Calculated properties

r2SCAN meta-GGA predicts that the (10-10) facet of Hf2ZrCN2 (P-3m1, trigonal) (5.6 Å film) (remark: doubtful: it includes the strain energy of another functional's geometry) has a γ_surf of 2.87 J m⁻².

r²SCAN+rVV10 gives the (11-20) facet of Ge2SiC (P3m1, trigonal) (8.8 Å film) (remark: doubtful: it includes the strain energy of another functional's geometry) a γ_surf of 0.89 J m⁻².

PBEsol+D3(BJ) predicts that neutral Al_i in GaAl5P6 (Pm, monoclinic) (24-atom cell, from the pure elements) (remark: doubtful: it includes the strain energy of another functional's geometry) has an E_f of 3.03 eV.

r2SCAN meta-GGA gives neutral v_Al (14-fold site) in ThFe4Al8 (C2/m, monoclinic) (26-atom cell) a DOS near EF (about ±0.4 eV) of 0.555 states/eV per atom, a spin polarisation of the electronic states near the Fermi level of -40.47 %, a total spin moment per cell of 14.86 Bohr magnetons and a largest atomic spin magnetic moment of 2.217 Bohr magnetons.

PET-MAD-S 1.6+D3(BJ) (machine-learned potential) gives an ultrathin sheet of InGaSe2 (R3m, rhombohedral) (3 layers) a cleaving energy of 0.30 J m⁻².

DFT (PBEsol) gives the (010) facet of BaSnS2 (P21/c, monoclinic) (6.0 Å film) an electron affinity of 2.00 eV.

PW91 gives Pd (Fm-3m, cubic) a Drude plasma energy ħω_p averaged over directions of 6.949 eV and an orientation-averaged ρλ product of 4.434 10⁻¹⁶ Ω m². In the lab, Pd (Fm-3m) shows a plasma energy of 5.67 eV (from infrared Drude fit, optical).

r2SCAN meta-GGA predicts that InGa3O6 (R3, rhombohedral) has a heat of formation of -1.99 eV per atom.